Crystal; Case; Functional; Wiberg bond order (WBO) of the forming gallium–oxygen bond
the second transition state in the aqueous cleavage of the Ga-N bond of Ga(OH)2(H2O)-NHGa(OH)2(H2O) (a cluster model of GaN) by oxalic acid; "3 further explicit waters, etchant at 1 mol/L, a path on which the metal first binds the new group; at this point: Ga-O forms"; ωB97M-V/SMD//B3LYP-D4; 0.07